| crystal | case | theory | remark | Ez in the film (+z along the out-of-plane polarization) [MV/cm] |
|---|---|---|---|---|
| a shorted capacitor of polar (Pca21) HfO2 (001) between N-ended WN(0001) electrodes | 8 cation planes thick, NiAs-type WN strained to fit the film, abrupt single-domain model, polarization counted from cubic fluorite | r2SCAN+rVV10 | not checked against measurements; the electrode is strained by up to 6.7%; an electrode reconstructed | 15.0 |
| tetragonal (P4mm) PbZr0.5Ti0.5O3(001) sandwiched between IrO2-terminated SrIrO3(001) electrodes under short-circuit conditions | 17 cation planes thick, ending in PbO, ordered alloy, cubic perovskite SrIrO3 strained to fit the film, abrupt single-domain model | LDA on r2SCAN+rVV10 geometries | not checked against measurements; sensitive to spin | -3.3 |
| a shorted capacitor of wurtzite Al0.67Sc0.33N (0001) between Pt(111) electrodes | 8 cation planes thick, ordered alloy with zigzag chains of the rarer cation, fcc Pt strained to fit the film, abrupt single-domain model, with Mg in place of all the outermost cations at its top interface, polarized away from the top interface | LDA on r2SCAN+rVV10 geometries | not checked against measurements | -0.1 |
| short-circuited Ti(0001)/ZrO2(111)/Ti(0001) capacitor with a polar Pca2_1 film | 6 cation planes thick, hcp Ti strained to fit the film, single domain, polarization counted from cubic fluorite | r2SCAN+rVV10 | not checked against measurements; the electrode is strained by up to 7.4%; an electrode reconstructed; an interface reacted | 0.7 |
| short-circuited Ru(0001)/Hf0.5Zr0.5O2(111)/Ru(0001) capacitor with a polar Pca2_1 film | film thickness 10 cation planes, ordered cation arrangement, misfit strain taken up by hcp Ru, sharp interfaces, no domain walls, P measured from cubic fluorite | r2SCAN+rVV10 | not checked against measurements | 0.9 |
| tetragonal (P4mm) BaTiO3(001) sandwiched between SrO-terminated SrRuO3(001) electrodes under short-circuit conditions | 17 cation planes thick, ending in TiO2, cubic perovskite SrRuO3 strained to fit the film, abrupt single-domain model, with Hf in place of all the outermost cations at its top interface, polarized toward the top interface | RPBE on r2SCAN+rVV10 geometries | not checked against measurements; a band edge may be pinned at the Fermi level | -2.2 |
| MFM capacitor of tetragonal (P4mm) BaTiO3 (001) with its TiC(001) top and bottom electrodes shorted | 16 cation planes thick, ending in TiO2 below and BaO above, rock-salt TiC strained to fit the film, abrupt single-domain model, polarized away from the top interface | RPBE on r2SCAN+rVV10 geometries | not checked against measurements; the electrode is strained by up to 8.2%; sensitive to the k-mesh; carriers spilled into the film in r2SCAN+rVV10, so barriers and fields reflect a pinned band edge, not the interface | 0.0 |
| short-circuited Ag/PbZr0.5Ti0.5O3/Ag heterostructure (tetragonal P4mm film, all layers (001)-oriented) | 17 cation planes thick, ending in PbO, ordered alloy, fcc Ag strained to fit the film, single domain | LDA on r2SCAN+rVV10 geometries | not checked against measurements; an interface reacted | -1.1 |
| ferroelectric orthorhombic (Pca2_1) Hf0.5Zr0.5O2(111) sandwiched between short-circuited Ir(111) electrodes | monodomain ordered-alloy ferroelectric 8 cation layers thick, fcc Ir constrained to its in-plane lattice, abrupt interfaces, polarization with respect to Fm-3m fluorite | TASK on r2SCAN+rVV10 geometries | not checked against measurements | 0.7 |
| a shorted capacitor of polar (Pca21) Hf0.5Zr0.5O2 (001) between Mo(110) electrodes | 8 cation planes thick, ordered alloy, bcc Mo strained to fit the film, abrupt single-domain model, polarization counted from cubic fluorite, with W in place of all the outermost cations and 1 O added for each outermost cation at its top interface, polarized toward the top interface | LDA on r2SCAN+rVV10 geometries | not checked against measurements | -1.4 |
| short-circuited MoN(0001)/Hf0.5Zr0.5O2(001)/MoN(0001) capacitor with a polar Pca2_1 film and Mo-terminated electrodes | ferroelectric: ordered alloy, 8 cation layers, single domain, electrodes: NiAs-type MoN strained to the ferroelectric, interfaces: abrupt, polarization reference: cubic fluorite | TASK on r2SCAN+rVV10 geometries | not checked against measurements; the electrode is strained by up to 8.1% | 4.6 |
| ferroelectric orthorhombic (Pca2_1) ZrO2(111) sandwiched between short-circuited Ir(111) electrodes | film: 6 cation layers, single domain, electrodes: FCC Ir strained to film, interfaces: abrupt, polarization reference: cubic fluorite | r2SCAN+rVV10 | not checked against measurements | 1.3 |
| a shorted capacitor of polar (Pca21) ZrO2 (001) between C-ended TaC(111) electrodes | 8 cation planes thick, rock-salt TaC strained to fit the film, abrupt single-domain model, polarization counted from cubic fluorite | RPBE on r2SCAN+rVV10 geometries | not checked against measurements; an electrode reconstructed | 0.2 |
| short-circuited W(110)/Hf0.5Zr0.5O2(001)/W(110) capacitor with a polar Pca2_1 film | abrupt single-domain model, ordered alloy of 8 cation layers, bcc W coherently strained to the film, cubic fluorite as the polarization reference, full La substitution of the terminal cations and 1/2 O vacancies per terminal cation at the top interface, polarized downward | RPBE on r2SCAN+rVV10 geometries | not checked against measurements | -1.9 |
| a shorted capacitor of wurtzite Al0.67Sc0.33N (0001) between Ta-ended TaC(111) electrodes | 8 cation planes thick, ordered alloy with zigzag chains of the rarer cation, rock-salt TaC strained to fit the film, abrupt single-domain model | RPBE on r2SCAN+rVV10 geometries | not checked against measurements; carriers spilled into the film in r2SCAN+rVV10, so barriers and fields reflect a pinned band edge, not the interface | -6.6 |
| short-circuited Pt/PbTiO3/Pt heterostructure (tetragonal P4mm film, all layers (001)-oriented) | 13 cation planes thick, ending in PbO, fcc Pt strained to fit the film, abrupt single-domain model | PBEsol on r2SCAN+rVV10 geometries | not checked against measurements | -1.3 |
| short-circuited TiN(111)/Hf0.5Zr0.5O2(001)/TiN(111) capacitor with a polar Pca2_1 film and Ti-terminated electrodes | abrupt-interface monodomain model, ordered alloy 8 cation planes thick, TiN (rock salt) epitaxially strained to the film, P vs. cubic fluorite, added F coverage of 1/2 per outermost cation at the upper interface, P toward the upper interface | LDA on r2SCAN+rVV10 geometries | not checked against measurements; sensitive to spin | -0.9 |
| short-circuited ZrN(111)/Hf0.5Zr0.5O2(001)/ZrN(111) capacitor with a polar Pca2_1 film and Zr-terminated electrodes | single-domain ordered-alloy slab with 8 cation planes, rock-salt-structured ZrN strained to match it, abrupt contacts, P = 0 for cubic fluorite | RPBE on r2SCAN+rVV10 geometries | not checked against measurements; the electrode is strained by up to 6.7%; a band edge is near the Fermi level in r2SCAN+rVV10, so carriers may spill into the film | -3.5 |
| (0001)-oriented wurtzite GaN between shorted (111)-oriented nickel electrodes | 8 cation layers thick, fcc Ni strained to match the film, abrupt interfaces, single domain | PBEsol on r2SCAN+rVV10 geometries | not checked against measurements | 2.6 |
| capacitor stack at 0 V (film: wurtzite AlN (0001), both electrodes: Zr (0001)) | 8 cation planes thick, hcp Zr strained to fit the film, single domain | r2SCAN+rVV10 | not checked against measurements; an electrode reconstructed; an interface reacted | 3.0 |
| short-circuited MoN(0001)/ZrO2(001)/MoN(0001) capacitor with a polar Pca2_1 film and N-terminated electrodes | thickness 8 cation planes, NiAs-structured MoN strained in plane to the ferroelectric, atomically sharp interfaces, monodomain, polarization with respect to the cubic fluorite phase | PBEsol on r2SCAN+rVV10 geometries | not checked against measurements; the electrode is strained by up to 7.6%; an electrode reconstructed | 7.7 |
| short-circuited Ir/BaTiO3/Ir heterostructure (tetragonal P4mm film, all layers (001)-oriented) | 17 cation planes thick, ending in BaO, fcc Ir strained to fit the film, abrupt single-domain model | LDA on r2SCAN+rVV10 geometries | not checked against measurements; carriers spilled into the film in r2SCAN+rVV10, so barriers and fields reflect a pinned band edge, not the interface | 2.4 |
| tetragonal (P4mm) PbTiO3(001) sandwiched between RuO2-terminated SrRuO3(001) electrodes under short-circuit conditions | 17 cation planes thick, ending in PbO, cubic perovskite SrRuO3 strained to fit the film, abrupt single-domain model, with Ba in place of all the outermost cations at its top interface, polarized away from the top interface | TASK on r2SCAN+rVV10 geometries | not checked against measurements; sensitive to spin; a band edge is near the Fermi level in r2SCAN+rVV10, so carriers may spill into the film | -5.1 |
| t-PbTiO3(001) (space group P4mm) between Ir-terminated IrAl(001) electrodes in short circuit | 16 cation planes thick, ending in TiO2 below and PbO above, CsCl-type IrAl strained to fit the film, abrupt single-domain model, polarized away from the top interface | PBEsol on r2SCAN+rVV10 geometries | not checked against measurements; the electrode is strained by up to 8.3%; carriers spilled into the film in r2SCAN+rVV10, so barriers and fields reflect a pinned band edge, not the interface | -2.6 |